First-principles data

Within DFT-PBE, tetragonal KYTi2O6 in P4/mmm (lattice parameters set to KYHf2O6 values) is found to have a directional harmonic mean hole mass ⟨1/m_h*⟩⁻¹ of 1.578 m_e.
Within DFT-PBEsol, rhombohedral ordered Ge0.2Si0.8 in R3m (+3% strain applied along the [0001] axis) (remark: doubtful: the gap is so narrow that the bands may be inverted) is found to have a directional harmonic mean hole mass ⟨1/m_h*⟩⁻¹ of 0.185 m_e.
Within DFT-PBEsol, thorianite (thoria) (biaxial ε_∥ = -2%, (001) plane) (remark: doubtful) is found to have a directional harmonic mean hole mass ⟨1/m_h*⟩⁻¹ of 1.167 m_e.
rhombohedral BiAlO3 in R3m was studied in PW91, where its directional harmonic mean hole mass ⟨1/m_h*⟩⁻¹ equals 1.415 m_e.